DFT results

r²SCAN+rVV10 predicts that the reaction Ta-N + H2O → Ta-OH + H-N of one molecule with one Ta-N bond in amorphous Ta3N5 (at one 1.93 Å bond picked for a low transition state and for a low product, with the attacked Ta bonded to 6 N, and the leaving N to 2 Ta at an angle of 145° to the bond) (remark: barely checked against measurements; a learned potential made the glass; other bonds change too; probably about 0.2 eV too low, to judge by coupled cluster on molecules; the search is unsure in glasses with a metal; next to no barrier is left with zero-point energy; the attacked bond doesn't fully break) has a reaction barrier measured from the molecule's most stable state beside the bond of 0.05 eV.
rev-vdW-DF2 gives an ordered monolayer of the phosphonic acid C6H7O3P (R-PO(OH)2 → RPO3H* + H*, R = phenyl, H* on a surface anion) on bare m-HfO2(001) surface (2.53 molecules per nm², 2 per cell) (remark: this kind of calculation missed its lab check; such tilts were far too large; protons moved, so the layer isn't quite the equation's product; includes a rearrangement of the surface) an average chain tilt angle with respect to the surface normal of 23 °.
r²SCAN + transition-state theory gives oxygen vacancy in amorphous In–Ga–Zn–O (In:Ga:Zn = 2:1:2) (161-atom sample no. 7) (remark: a learned potential made the glass; not checked against measurements) a log10 D (cm²/s) at 100 °C, q = +2 of -19.4, a log10 D (cm²/s) at 200 °C, q = +2 of -15.4, a log10 D (cm²/s) at 300 °C, q = +2 of -12.9 and a log10 D (cm²/s) at 400 °C, q = +2 of -11.1.
transition-state theory on r²SCAN+rVV10 with RPBE's prefactor gives a single Ru adatom at a triangular-microfacet step edge (B step) on the (111) face of Ni (remark: this method missed its lab check on barriers; the adatom is metastable, as it's lower once it enters or rearranges the surface) a step-edge diffusion hop rate per path along the lower side of the step at 25 °C of 11000 s⁻¹, a step-edge diffusion hop rate per path along the lower side of the step at 100 °C of 520000 s⁻¹, a step-edge diffusion hop rate per path along the lower side of the step at 250 °C of 3.9e+07 s⁻¹ and a step-edge diffusion hop rate per path along the lower side of the step at 400 °C of 4.3e+08 s⁻¹.
r²SCAN+rVV10 predicts that Li single atom + V_S(top) in free-standing 1H-MoS2 monolayer (where it lands from below) (remark: this method missed its lab check) has a h above the central plane of the sheet of -3.03 Å.
PBE0-D3(BJ)//ωB97X-D3(BJ) predicts that the gas-phase dissociative ionization e⁻ + Hf(NMe2)2(OH) → Hf(NMe2)2⁺ + OH + 2 e⁻ (remark: not checked against measurements) has a thermochemical threshold Eth(0 K) of 11.05 eV.
r2SCAN gives interstitial hydrogen in amorphous indium gallium zinc oxide (In:Ga:Zn = 2:3:1) (remark: a learned potential made the glass; not checked against measurements; the RPA puts such levels lower in energy) a standard deviation σ over samples of the transition energy level ε(+1/-1), based on the energetically preferred site of each charge state, with q = -1 limited to hydride geometries of 0.09 eV.
r²SCAN-D4/SMD//B3LYP-D4 gives the aqueous cleavage of the Si-O bond of Si(C3H7)(OH)2-OSiH3 (a cluster model of a low-k film or a silane's monolayer) by HF2⁻ (3 further explicit waters, etchant at 1 mol/L, associative path) (remark: this method missed its lab check; the change with temperature is unreliable; a lower path may exist) a log10 of the Eyring rate constant per bond (s⁻¹) at 80 °C and 1 M etchant of 3.0.
r²SCAN ΔSCF on r²SCAN+rVV10 geometries predicts that a Ta atom (bonded to 5 Cl, and to O of the surface) of intact adsorbed TaCl5 on hydroxyl-terminated α-Al2O3(0001) at a bridging OH coverage of 15.3 nm⁻² (coverage 0.73 per nm²) (remark: not checked against measurements; a bond of the surface opens; less sure for a transition metal in a compound) has a Ta 4f7/2 initial-state shift vs. Ta bound to 5 Cl in TaCl5(g) of -1.40 eV.
DD-PBE0 on HSE06 geometries gives the Si vacancy in zinc-blende SiGe (an ordered alloy, charge +1, spin 1/2, about C3v symmetry, nucleus: Ge with 3 Si at 2.40 to 2.42 Å, 3.78 Å from the atom with the most spin, mean of 3 alike) (remark: sensitive to the k-mesh; rough, as it's sensitive to the k-mesh; the isotropic part lacks core polarization) a ⁷³Ge isotropic HF parameter a of -19.6 MHz and a uniaxial part (A∥ − A_iso)/2 of the Ge-73 hyperfine tensor of -1.86 MHz.
r²SCAN ΔSCF on r²SCAN+rVV10 geometries gives a C atom (bonded to H and 2 O) of intact adsorbed HCOOH on dried a-SiO2 with strained, exposed Si atoms and 1.4 free OH groups per nm² (coverage 0.69 per nm²) (remark: not checked against measurements; one small patch, and a learned potential made the glass; the surface is metastable, as it has a lower form; at best metastable, as a reacted form is lower; less sure, as electrons probably drifted into a level that the hole pulls down) a C 1s XPS chemical shift with respect to C bound to H and 2 O in gas-phase HCOOH of 0.84 eV and a final-state (screening) part of the C 1s shift (relative to C bonded to H and 2 O in gaseous HCOOH) of -2.08 eV.
r²SCAN with HSE06 band edges predicts that Zn at an interstitial site in B-tantalum(V) oxide (in the growth that favours it most, with chemical potentials relative to the elements of 0 eV for Zn) (remark: a lower state may be missing; not checked against measurements) has a defect formation energy at the valence band maximum (q = +2) of -6.38 eV and a formation energy (EF = Eg/2) of -1.64 eV.
r²SCAN+rVV10 predicts that a van der Waals stack of 5 WS2 sheets in the order AbA, CaC, AcA, CaC, AbA (sites lettered from the bottom, anions in capitals) has a lattice constant (fixed at the monolayer value) of 3.173 Å.
HSE06 predicts that a pair made of C at an interstitial site and H at an interstitial site in silicon-I (charge 0, spin 1/2, about C1 symmetry, nucleus: Si with 4 Si at 2.37 to 2.44 Å, 3.34 Å from the atom with the most spin) has a Voronoi atomic spin population ρ of 0.040 electrons, a PAW-sphere s spin population of the atom of 0.006 electrons, an atomic p spin population ρp (PAW sphere) of -0.003 electrons and a Nd↑ − Nd↓ in the atom's PAW sphere of 0.006 electrons.
r²SCAN on r²SCAN+rVV10 geometries gives a C atom (bonded to H, C and N; 4.3 Å above the adsorbate-free surface's top heavy atom) of intact adsorbed imidazole on pristine Cu(111) (coverage 1.14 per nm²) (remark: the hole is probably overscreened in this small cell; a charge-transfer final state, so the main line may lie higher) a Bader charge on C in the core-hole state, including the charge of the hole of -0.80 e and a number of electrons gained by the adsorbate on core-hole formation from Bader analysis, which overestimates the charge transfer of 0.70.
ωB97M-V without VV10//ωB97X-D3(BJ) gives gaseous SiMe3(OtBu) (name: (tert-butoxy)trimethylsilane) a μ of 0.99 D.
ωB97M-V//ωB97X-D3(BJ) gives the gas-phase dissociation GaHMeCl⁻ → GaMeCl + H⁻ (remark: not checked against measurements) a reaction energy for dissociation at 0 K of 3.07 eV.
scalar-relativistic MP2 predicts that a free pair of neutral iron and nickel atoms (lowest electronic state found, head-on collision, by centre-of-mass energy) (remark: not checked against measurements; less sure, as one determinant describes the pair poorly) has a minimum internuclear distance at a collision energy of 1000 eV of 0.521 Å.
HSE06 predicts that Ta on Ga's site in wurtzite GaN (P63mc) has a luminescence band width at room temperature for capture of a hole by the defect with charge +1 of 0.57 eV.
binary-encounter-Bethe (BEB) theory on Hartree-Fock orbitals with an ωB97M-V threshold gives gaseous H2CS (name: thioformaldehyde) (remark: not checked against measurements) a Maxwellian EII rate coefficient at kT_e = 2 eV of 2.9e-16 m³/s, a Maxwellian EII rate coefficient at kT_e = 3 eV of 2e-15 m³/s, a Maxwellian EII rate coefficient at kT_e = 5 eV of 1.1e-14 m³/s and a Maxwellian EII rate coefficient at kT_e = 10 eV of 5.1e-14 m³/s.
ωB97M-V/SMD//B3LYP-D4 with 12 explicit outer waters predicts that [RuF2(OH)3(H2O)]- in aqueous media (octahedral, triplet) has a combined IAO charge of all outer-sphere H2O molecules of -0.26 e.
LDA gives vacancy-compensated Sr-doped Pca2₁ HfO2, Sr on 3.12% of cation sites and vacancies on 1.56% of O sites ((111) film at +1% biaxial strain, one quasi-random Hf31SrO63 cell) (remark: not checked against measurements) an average low-frequency dielectric constant at constant strain of 22.0, a static relative permittivity εr along the film normal at constant strain of 21.6, an average high-frequency dielectric constant ε∞ of 5.10, a static relative permittivity εr along the long axis a at constant strain of 19.8, a constant-strain static dielectric constant, b-axis component of 23.8 and a static k value along the polar c axis at fixed strain of 22.4.
rev-vdW-DF2//PBE0-D3(BJ) predicts that the gas-phase reaction OCHCHCO → OCCHCO + H (remark: not checked against measurements) has a molar enthalpy of reaction at 298 K of 355.2 kJ mol⁻¹.
ωB97M-V//ωB97X-D3(BJ) gives gaseous SnCl3(OSiH3) (name: trichloro(siloxo)tin) an anion energy change on optimisation from the neutral molecule's geometry of -1.34 eV.
RPBE on rescaled rev-vdW-DF2 geometries predicts that O in place of one Si atom in the top plane of the Ni/Si-terminated NiSi(111) surface (axes b < a < c, O relaxes off the site) (remark: the same calculation in rev-vdW-DF2 missed its lab check on pure metals) has a substitution energy of O for Si (O referenced to gas-phase H2O minus H2, Si to solid Si) of 0.50 eV.
ωB97M-V//ωB97X-D3(BJ) predicts that gaseous NiO (name: nickel monoxide) (remark: not checked against measurements) has an electron affinity (vertical) of 1.35 eV.
r2SCAN gives an In atom (bonded to 5 O; 3.18 Å from the defect) at an O vacancy holding one H (charge +1; as H on metal; the missing O was bonded to 2 Ga and 1 Zn; nearest metals Ga at 1.7 Å, Ga at 1.9 Å, Zn at 2.0 Å, In at 3.2 Å and Zn at 3.4 Å) in amorphous phase of In-Ga-Zn-O with 1:1:2 cation stoichiometry (remark: such values missed their lab check, which had only other elements; a learned potential made the glass) a C_Q(¹¹⁵In) of -320 MHz and an asymmetry parameter of the nuclear quadrupole interaction of 0.47.
HISS gives a Si dangling bond (backed by two Si and one Ge) near the interface of nitrided SiO2 on Si0.75Ge0.25(110) strained to Si (1.0 Å into the Si0.75Ge0.25 from interface 2, Fermi level at the VBM of Si0.75Ge0.25, against H2 molecules) (remark: one site in one model; not checked against measurements) a defect formation energy with the hydrogen-passivated site as the starting structure, charge +1 of 1.31 eV, a defect formation energy with the hydrogen-passivated site as the starting structure, charge 0 of 1.23 eV and a defect formation energy with the hydrogen-passivated site as the starting structure, charge -1 of 2.19 eV.
r²SCAN+rVV10//rev-vdW-DF2 gives the surface reaction Si3H8_ads + I_ads → SiH3SiH2SiH2_ads + HI_ads on Si-terminated NbSi2(10-12) (remark: the same calculation in rev-vdW-DF2 missed its lab check; no saddle was found on the path) a maximum energy along the proposed reaction path, relative to the separately adsorbed reactants of 1.56 eV.
HSE06//r²SCAN+rVV10 predicts that F-covered diamond(100) at 15.8 F atoms/nm², starting from the clean (2×1) symmetric-dimer surface (1.01 nm² cell) (remark: r2SCAN+rVV10 missed its lab check on level shifts; r2SCAN+rVV10's magnetism here may be an artefact) has a highest occupied energy level of the slab with respect to vacuum of -9.03 eV and a lowest unoccupied state of the slab, referenced to the vacuum level of -4.96 eV.
PBEsol predicts that a Mg dopant on an Al site in khatyrkite (copper dialuminide) (remark: not checked against measurements) has a formation energy change ΔE_form for a -1.5% hydrostatic change in cell volume of 38 meV, a formation energy change ΔE_form for a +1.5% hydrostatic change in cell volume of -38 meV, a change in defect formation energy at -2% biaxial strain in the (001) plane of 85 meV, a change in defect formation energy at +2% biaxial strain in the (001) plane of -103 meV, a change in defect formation energy at -1% strain under uniaxial stress along [100] of 14 meV and a change in defect formation energy at +1% strain under uniaxial stress along [100] of -17 meV.
rev-vdW-DF2//r²SCAN+rVV10 gives the etch step COF2(g) → COF (on 1 Ga and 1 O) + F (on 2 Zn) (COF2 breaking its C-F bond) on bare amorphous InGaZnO4 (1.16 nm² cell) (remark: not checked against measurements; one patch of a glass that a learned potential made; the path starts from an adduct) an initial-state adsorption energy Ead (negative for binding) of -1.01 eV.